Computed values

quartz (SiO2) (space group #154), Na_i–B_Si pair, charge 0, atom: B with 4 O at 1.43 to 1.52 Å, part of the defect by HSE06 ΔSCF on r2SCAN geometries (remark: such values missed their lab check, which had only other elements) => B 1s core-level binding energy shift relative to substitutional B on the Si site in charge state -1 1.16 eV
BN (space group #216), N_B, charge 0, atom: B with 4 N at 1.46 to 1.59 Å, 2.9 Å from the defect by HSE06 ΔSCF on r2SCAN geometries (remark: such values missed their lab check, which had only other elements) => B 1s core-level shift (CLS) referenced to the ideal bulk crystal -0.72 eV
β-Si3N4 (space group #176), O_N–B_Si pair, charge 0, on the N site with 3 Si at 1.73 Å, atom: B with 3 N at 1.47 to 1.51 Å, part of the defect by HSE06 ΔSCF on r2SCAN geometries (remark: such values missed their lab check, which had only other elements) => B 1s core-level binding energy shift relative to substitutional B on the Si site in charge state -1 0.65 eV
(2×1)-reconstructed Si(100) surface with one Si–NH2 and one Si–H per dimer, all Si–NH2 on the same side of the row, B atom (bonded to 3 Cl, and to N of the surface) of intact adsorbed BCl3, surface coverage 0.85 nm⁻² by PBEsol ΔSCF on r2SCAN+rVV10 geometries (remark: not checked against measurements) => B 1s XPS peak shift in binding energy, referenced to B with 3 bonded Cl neighbours in BCl3 vapour -3.08 eV
c-BAs, Sn_B, charge +1, atom: B with 4 As at 2.05 to 2.08 Å, 3.5 Å from the defect by PBEsol ΔSCF on r2SCAN geometries (remark: such values missed their lab check, which had only other elements) => B 1s core-level shift (CLS) referenced to the ideal bulk crystal 0.44 eV
hydroxylated α-Al2O3(0001), with 15.3 bridging OH per nm², B atom (in BCl; bonded to Cl, and to 2 O of the surface) of the adsorbed product of the step O-H* + O-BCl2* → (O)2BCl* + HCl (earlier: BCl3 binds at O-H and loses Cl as HCl), coverage 0.73 per nm² by HSE06 ΔSCF on r2SCAN+rVV10 geometries (remark: not checked against measurements; the product may have lower forms) => B 1s XPS peak shift in binding energy, referenced to B with 3 bonded Cl neighbours in BCl3 vapour -3.32 eV
Ir(111) surface with a 1/4 ML (2×2) oxygen overlayer in fcc hollow sites, B atom (bonded to O and 3 Ir of the surface) of reacted BH3 (split into B (on Ir and O), 2 × H (on Ir) and OH (with O from the slab, with no bond to the surface)), surface coverage 0.98 nm⁻² by RPBE ΔSCF on r2SCAN+rVV10 geometries (remark: not checked against measurements; other products may be lower) => XPS chemical shift of B 1s vs. B bonded to 3 H in BH3(g) (adsorbate-free surface work function added) -2.68 eV
4H-SiC (space group P63mc), B on C's site next to N on C's site, 4H polytype, charge 0, on the C site with 4 Si at 1.89 Å and the C site with 4 Si at 1.88 to 1.90 Å, atom: B with 4 Si at 1.89 to 1.93 Å, part of the defect by r2SCAN ΔSCF (remark: such values missed their lab check, which had only other elements) => B 1s core-level binding energy shift relative to substitutional B on the Si site in charge state -1 -3.46 eV, B 1s BE shift due to initial-state effects, relative to the B-on-Si defect at q = -1 -3.25 eV, core-hole screening contribution to the B 1s binding-energy shift with respect to substitutional B_Si with charge -1 -0.21 eV